formula & functional & remark & result \\
\hline
amorphous SiO1.5N0.33 & r2SCAN+rVV10 & a learned potential made the glass & mass density ρm 2.42 g/cc \\
amorphous MgO–SiO2 (59 mol% MgO, 41 mol% SiO2) & hybrid DFT (HSE06) & a learned potential made the glass & computed Eg (with band tails) 5.413 eV \\
amorphous La2O3–TeO2 (29 mol% La2O3, 71 mol% TeO2) & r2SCAN+rVV10 & a learned potential made the glass & mass density ρm 5.63 g/cc \\
amorphous Zr60La40 oxynitride with 30% N & r2SCAN+rVV10 & a learned potential made the glass & amorphous limit of thermal conductivity (Cahill–Pohl) at room temperature 0.85 W/m·K; Cahill–Pohl κ_min(T → ∞) 0.95 W/m·K; longitudinal sound velocity 5.16 km s⁻¹; shear wave velocity 2.64 km s⁻¹ \\
amorphous Hf0.67Mg0.33O1.36N0.2 & r2SCAN+rVV10 & a learned potential made the glass & amorphous limit of thermal conductivity (Cahill–Pohl) at room temperature 0.98 W/m·K; Cahill–Pohl κ_min(T → ∞) 1.1 W/m·K; longitudinal sound velocity 5.12 km s⁻¹; shear wave velocity 2.68 km s⁻¹ \\
amorphous In13Ge47Te40 (at.%) & r2SCAN+rVV10 & a learned potential made the glass & harmonic specific heat at 500 K 0.246 J g⁻¹ K⁻¹; harmonic specific heat at 600 K 0.247 J g⁻¹ K⁻¹ \\
amorphous Si0.7B0.23Ca0.07O1.34N0.31 & r2SCAN+rVV10 & a learned potential made the glass; the cells have voids & mean Born effective charge (BEC) on boron atoms 2.12 e; mean Born effective charge (BEC) on calcium atoms 2.39 e; mean Born effective charge (BEC) on nitrogen atoms -2.00 e; mean Born effective charge (BEC) on oxygen atoms -1.69 e; mean Born effective charge (BEC) on silicon atoms 3.20 e \\
amorphous Ge20Sb38Te23Se19 (at.%) & r2SCAN+rVV10 & a learned potential made the glass; this method failed its lab check; its conductivities tend to be low & 600 K thermal conductivity by the Allen-Feldman (AF) method 0.158 W/m·K \\